Calculations on the (111) surface of LuWO4Cl [P-1] (ending in LuO over OCl, from the bulk band edges) with HSE06 yield an electron affinity of 2.83 eV.